DFT results

The Ni_{Ge} defect in diamond-cubic germanium in Fd-3m, cubic (net spin 1 μB at charge -1 and 2 μB at charge -2) was studied in HSE06 hybrid DFT (remark: the spin is unsure; such energies were too low in their lab check), where its vertical emission energy if radiative (electron capture at charge -1) equals 0.35 eV, its vertical photoionization energy (electron release from charge -2) equals 0.49 eV, its vertical emission energy if radiative (hole capture at charge -2) equals 0.31 eV and its vertical photoionization energy (hole release from charge -1) equals 0.44 eV.

Within B2GP-PLYP-D3(BJ)//ωB97X-D3(BJ), gaseous GaMe(SiMe3) (name: methyl(trimethylsilyl)gallium) (remark: not checked against measurements) is found to have a vertical ionization energy of 6.35 eV, an adiabatic ionization energy of 5.41 eV, a vertical electron affinity of 0.48 eV, an adiabatic electron affinity of 1.03 eV and an anion vertical detachment energy of 1.46 eV.

A Zn atom (bonded to 4 O at 1.93 to 2.00 Å) in low-density amorphous InGaZnO4 (5.53 g/cm³) (defect-free, quenched sample 1) was studied in HSE06 on r2SCAN geometries (remark: such values missed their lab check; a learned potential made the glass), where its quadrupole coupling C_Q of ⁶⁷Zn equals -16.4 MHz.

Within r2SCAN meta-GGA, an O vacancy near the interface of m-ZrO2(001) on a-SiO2 (1.5 Å into the monoclinic ZrO2 from interface 1, at a site bonded to 3 Zr) (remark: one site in one model; one charge is only metastable; the same calculation in HSE06 missed its lab check) is found to have a transition level above valence band of monoclinic ZrO2 (0/-1) of 4.17 eV and a transition level above valence band of monoclinic ZrO2 (-1/-2) of 4.67 eV.

the gas-phase reaction Si(CH3)3(OC(CF3)(CHC(CF3)(O))) → Si(CH2)(CH3)(OC(CF3)(CHC(CF3)(O))) + CH4 was studied in PBE0-D3(BJ) (remark: the same calculation in ωB97M-V missed its lab check on main-group barriers), where its activation enthalpy at 298 K (one step) equals 330.7 kJ/mol and its activation entropy at 298 K and 1 bar (one step) equals -24 J/(mol K).

Within PBEsol on r2SCAN+rVV10 geometries, the (11-20)-plane 180° domain wall of wz-Al0.917Mg0.042Hf0.042N (the armchair inversion boundary, one random arrangement of 240 sites) (remark: not checked against measurements) is found to have a wall energy of 268 mJ/m² and a mean barrier for the wall to move one step, held flat of 264 mJ/m².

Within PBEsol on HSE06 geometries, the (C_{Al}–N_{O}) defect complex in sapphire (alumina) (charge -1, spin 1/2, about C1 symmetry, nucleus: Al with 6 O at 1.75 to 2.13 Å, 3.12 Å from the atom with the most spin) (remark: this charge is never the stable one) is found to have a net spin on the atom (in its Voronoi cell) of 0.009 electrons.

gaseous Sn(OH)(dmap)⁻ (doublet, rearranged, anion of: (1-dimethylamino-2-propoxo)(hydroxo)tin) was studied in ωB97X-D3(BJ) (remark: the ion is at best metastable), where its shortest Sn-O distance equals 2.068 Å and its Sn-N distance equals 4.524 Å.

The V_{C} defect in cubic C (carbon) in Fd-3m, cubic (charge -1, spin 3/2, about Td symmetry, nucleus: C with 4 C at 1.54 to 1.55 Å, 2.44 Å from the atom with the most spin, mean of 12 alike) was studied in HSE06 hybrid DFT, where its principal ¹³C hyperfine value (smallest in size) equals 9.10 MHz, its principal ¹³C hyperfine value (middle in size) equals 9.18 MHz, its principal ¹³C hyperfine value (largest in size) equals 13.5 MHz and its core-polarization part of the isotropic ¹³C hyperfine coupling equals -1.27 MHz.

the reaction Al(CH3CH(CH2)CH3)3* → Al(CH3CH(CH2)CH3)2* + CH3CH(CH2)CH3* on Al-terminated θ-CuAl2(001) precovered with 2.7 CH3CH(CH2)CH3 per nm² (1.83 nm² cell) was studied in r2SCAN+rVV10//rev-vdW-DF2 (remark: the same calculation in rev-vdW-DF2 missed its lab check on clean surfaces' barriers; the layer rearranges into a higher form than its reference, and a lower one may exist; it may split as it lands; the search may have missed a lower arrangement of the layer; no saddle, as the path falls straight to the products), where its energy of the proposed path's top above the adsorbed reactant equals 0.38 eV.

Within optB88-vdW//rev-vdW-DF2, (CH3)3CNH2 on Al-terminated Al3Ta(110) (remark: the same calculation in rev-vdW-DF2 missed its lab check) is found to have an adsorption energy (negative if bound) of -1.23 eV and a formation energy (against CH4(g), NH3(g) and H2(g)) of 1.37 eV.

The reaction C5H14NSi* + H2O → SiMe3(NMe2) + OH* at a full inhibitor layer of (dimethylamino)trimethylsilane (bound by SiMe3(NMe2) → SiC5H14N* + ½ H2; 2.0 per nm²) on bare Mo(110) (1.54 nm² cell, gas at 10 Pa) was studied in transition-state theory on r2SCAN+rVV10 (remark: this method missed its lab check on layers' densities and losses), where its log10 of the reverse rate constant in s⁻¹ (250 °C) equals 4.2, its Arrhenius activation energy of desorption of the gaseous product (250 °C) equals 1.16 eV, its log10 of the prefactor of desorption of the gaseous product in s⁻¹ (250 °C) equals 19.0, its log10 of the rate constant of desorption of the gaseous product in s⁻¹ (250 °C) equals 7.8 and its log10 of the reaction probability per collision (250 °C) equals -4.4.

The reaction O-H* + MoO2Br2 → O-MoOBr2(OH)* on a-SiO2 with a surface OH coverage of 4.1 per nm² (1.45 nm² cell) was studied in r2SCAN+rVV10 (remark: one patch of a glass that a learned potential made; the slab has a lower form), where its H-O distance at the transition state (a bond that the reaction forms) equals 1.27 Å, its Mo-O distance at the transition state (a bond that the reaction forms) equals 2.04 Å, its O-H distance at the transition state (a bond that the reaction breaks) equals 1.14 Å and its lower bound on the transition state's imaginary frequency equals 308 cm-1.

oxygen vacancy (V_O) close to the interface between amorphous SiO2 and amorphous InGaZnO4 (model 2) (3.2 Å into the amorphous InGaZnO4 from interface 1, total charge +1, reaction: H in the O vacancy → the vacancy + H on a nearby anion) was studied in r2SCAN meta-GGA (remark: one path at one site in one model; not checked against measurements), where its forward barrier equals 1.38 eV, its reverse barrier equals 0.47 eV and its reaction energy (final less initial state) equals 0.91 eV.

An O atom (bonded to Mo, and to Si of the surface) of intact adsorbed MoOCl4 on bare NiSi(010), in the setting Pnma, whose b is the shortest axis (coverage 0.89 per nm²) was studied in RPBE ΔSCF on r2SCAN+rVV10 geometries (remark: not checked against measurements; the thin slab distorts; the surface is metastable, as it has a lower form; at best metastable, as a reacted form is lower), where its core-level O 1s binding-energy shift (relative to O bonded to Mo in gaseous MoOCl4, after adding the adsorbate-free surface's work function) equals -3.83 eV.

Within B2GP-PLYP-D3(BJ)//ωB97X-D3(BJ), the gas-phase dissociative electron attachment e⁻ + NiCl2(NCMe) → NiCl(NCMe)⁻ + Cl (NCMe: acetonitrile) (remark: not checked against measurements) is found to have a thermochemical threshold energy at 0 K of 1.84 eV.

Within scalar-relativistic LDA, the vanadium–tungsten neutral-atom pair in isolation (lowest electronic state found, head-on collision, by centre-of-mass energy) (remark: not checked against measurements; lacks spin-orbit coupling, which matters here) is found to have a distance of closest approach (at 1 eV) of 1.474 Å, a distance of closest approach (at 3 eV) of 1.440 Å, a distance of closest approach (at 10 eV) of 1.355 Å, a distance of closest approach (at 30 eV) of 1.224 Å and a distance of closest approach (at 100 eV) of 1.028 Å.

Within LAK with a full core hole on r2SCAN geometries, an O atom (neighbours In at 2.12 Å (which has 6 O), In at 2.12 Å (6 O), In at 2.13 Å (6 O)) in amorphous In2O3 (defect-free, quenched sample 4, 1 eV broadening, energy scale calibrated to ZnO's measured peak) (remark: such values missed their lab check; a learned potential made the glass) is found to have an onset of the O K-edge absorption (where the cross-section reaches 0.25 Mb) of 531.12 eV, a centroid of the O K-edge absorption (over 528 to 548 eV) of 537.79 eV, a peak energy of the O K-edge absorption (1st of 3 peaks) of 533.2 eV, a peak energy of the O K-edge absorption (2nd of 3 peaks) of 536.1 eV and a peak energy of the O K-edge absorption (3rd of 3 peaks) of 538.4 eV.

An O atom (neighbours In at 2.07 Å (which has 6 O), In at 2.11 Å (5 O), In at 2.12 Å (5 O)) in a-InGaZnO (In:Ga:Zn = 2:1:1) (defect-free, quenched sample 4, 1 eV broadening, energy scale calibrated to ZnO's measured peak) was studied in r2SCAN with half a core hole (remark: not checked against measurements; a learned potential made the glass), where its peak cross-section of the O K-edge absorption (1st of 4 peaks) equals 1.11 Mb, its peak cross-section of the O K-edge absorption (2nd of 4 peaks) equals 0.77 Mb, its peak cross-section of the O K-edge absorption (3rd of 4 peaks) equals 0.73 Mb and its peak cross-section of the O K-edge absorption (4th of 4 peaks) equals 0.63 Mb.

Tetrakis(dimethylamido)hafnium adsorbed on a full inhibitor layer of isopropanol (bound by iPrOH → C3H7O* + ½ H2; 3.8 per nm²), less one molecule per cell, on bare Ru(0001) (1.57 nm² cell, gas at 10 Pa) was studied in transition-state theory on r2SCAN+rVV10 (remark: not checked against measurements; it binds more strongly between the inhibitors; rates may be too high at low temperature; the inhibitors move aside, over an unknown barrier; with estimated vibrations), where its log10 of the equilibrium fractional coverage by the intact molecule, ignoring reactions (250 °C) equals -7.3.

Within PBEsol ΔSCF on r2SCAN+rVV10 geometries, a Cl atom (bonded to 3 Ir of the surface) of the adsorbed product of the step AlCl3 → AlCl2* + Cl* on Ir(111) (clean surface) (coverage 0.98 per nm²) (remark: its lab check passed, but had no case like this; the product may have lower forms) is found to have a core-level Cl 2p3/2 binding energy (from the Fermi level, calibrated to one measured line) of 198.89 eV.

the aqueous cleavage of the Si-N bond of Si(OPO(OH)2)(OH)2-NHSiH3 (a cluster model of nitride in phosphoric acid) by water (helped by H3PO4) (3 further explicit waters, etchant at 1 mol/L, associative path) was studied in B3LYP-D4/C-PCM (remark: this method missed its lab check; ωB97M-V's Si-N barriers are far below those from measured etch rates), where its Gibbs energy rise at 25 °C (between the two points that set ωB97M-V's barrier) equals -1.5 kJ/mol.

Within optB88-vdW//rev-vdW-DF2, Zn(hfac) adsorbed on Cu(111) (hfac: hexafluoroacetylacetonate) (remark: the same calculation in rev-vdW-DF2 missed its lab check) is found to have a formation energy (against Zn(s), H2O(g), CH4(g), HF(g) and H2(g)) of 8.18 eV.

Within PBEsol on rescaled r2SCAN geometries, the H_{i} defect in trigonal W2C (ditungsten carbide) in P-31m, trigonal (another low site, H takes a site of C and pushes that atom out, H next to 6 W, host C displaced off the lattice sites, 0.42 Å from the nearest ideal C site) (remark: not checked against measurements) is found to have a relative energy (above r2SCAN's most stable site, which has H next to 6 W and 2 C; without zero-point energy) of 0.30 eV.

Within r2SCAN+rVV10, the etch step (*O)(*Si)(*SiCl)SiCl + HCl(g) → (*O)(*SiCl)SiCl2 + *SiH (HCl breaking the Si-Si back bond; O inserted in one of its back bonds) on (2×1)-reconstructed Si(100) surface with each dimer atom capped by a single Cl (1.18 nm² cell) is found to have a change in the cell's outward dipole (at the transition state, from the surface before the step) of 0.10 e Å, a Hirshfeld charge of the reacting Cl atom (at the transition state) of 0.07 e, a Hirshfeld charge of the reacting H atom (at the transition state) of 0.04 e and a change in the cell's outward dipole (with the products adsorbed, from the surface before the step) of 0.03 e Å.

The reaction O-HfI3* + H2O → O-HfI2(OH)* + HI (co-reactant's ligand exchange; following O-H* + HfI4 → O-HfI3* + HI; the grafted Hf is bonded to two O and one OH of the surface) on hydroxylated HfO2 (monoclinic) (-111), 2.3 terminal + 2.3 bridging OH/nm^2 (1.31 nm² cell) was studied in RPBE//r2SCAN+rVV10 (remark: r2SCAN+rVV10 missed its lab check on barriers; the barrier may be largely the molecule's release from another site), where its activation barrier (from the adsorbed state) equals 1.34 eV, its transition-state energy (relative to the separated reactants) equals 0.35 eV, its reverse barrier (from an intermediate) equals 0.21 eV and its overall barrier (largest rise from any state to a later one, desorption included) equals 1.34 eV.

Within rev-vdW-DF2, CH3CH(CH3)NHCCH adsorbed on CoSi(100) exposing both Co and Si atoms (remark: this method missed its lab check on binding energies) is found to have a harmonic free energy of adsorption at 10 Pa (200 °C) of -1.38 eV, a harmonic free energy of adsorption at 10 Pa (300 °C) of -1.08 eV and a harmonic free energy of adsorption at 10 Pa (400 °C) of -0.78 eV.

Within r2SCAN on r2SCAN+rVV10 geometries, a surface Si atom (bonded to 3 Co and 3 Si, and to F of the adsorbate; 0.1 Å below the adsorbate-free surface's top heavy atom) beside reacted CF3 (split into CF2 (on Co and Si) and F (on Si)) on uncovered (111) face of CoSi2 with a terminal silicon–cobalt–silicon trilayer (coverage 0.91 per nm²) (remark: other products may be lower) is found to have a Bader charge of Si (ground state) of 1.19 e and a Bader charge of Si (with the core hole, counting its charge) of 0.42 e.

Within HSE06 hybrid DFT, the (B_{Al}–O_{N}) defect complex in wurtzite aluminum nitride in P6_3mc, hexagonal (in its lowest form at each charge) (remark: not checked against measurements) is found to have a relaxation volume (charge -1, Fermi level at the valence band top) of -3.0 Å³, a relaxation volume (charge -1, Fermi level at the conduction band bottom) of -10.0 Å³, a slope of the formation energy with tensile biaxial strain in the (001) plane (charge -1, Fermi level at the valence band top) of -34 meV/%, a slope of the formation energy with tensile strain under uniaxial stress along [100] (charge -1, Fermi level at the valence band top, minimum over orientations) of -57 meV/% and a slope of the formation energy with tensile strain under uniaxial stress along [100] (charge -1, Fermi level at the valence band top, maximum over orientations) of 78 meV/%.

A primary knock-on nitrogen atom in Si2N2O (disilicon dinitride oxide) (sinoite structure, axes c < b < a, bonded to 3 Si, 200-atom cell at 0 K, kicked along [0.34 0.45 -1], 51° from pointing at a bonded neighbour, on a line that passes 1.3 Å from the Si atom 1.1 Å ahead, one trajectory after a recoil of 17.2 eV) was studied in r2SCAN molecular dynamics, where its kinetic energy of the struck atom (at 26.46 fs) equals 1.53 eV, its kinetic energy of the struck atom (at 40.92 fs) equals 0.48 eV, its kinetic energy of the struck atom (at 58.09 fs) equals 0.38 eV, its kinetic energy of the struck atom (at 89.67 fs) equals 0.51 eV, its kinetic energy of the struck atom (at 130.79 fs) equals 0.35 eV and its kinetic energy of the struck atom (at 196.26 fs) equals 0.09 eV.

Within ωB97X-D3(BJ), gaseous Ir(OAc)⁺ (doublet, cation of: (acetato)iridium) is found to have a Hirshfeld charge on the Ir atom of 0.77 e, a Hirshfeld charge on the acetato ligand of 0.23 e, a Hirshfeld spin population on the Ir atom of 1.00 and a Hirshfeld spin population on the acetato ligand of 0.00.

Within ωB97M-V//ωB97X-D3(BJ), gaseous PEt2 (name: diethylphosphorus) is found to have a change in the cation's energy on relaxing from the neutral's geometry of -0.50 eV and a change in the anion's energy on relaxing from the neutral's geometry of -0.11 eV.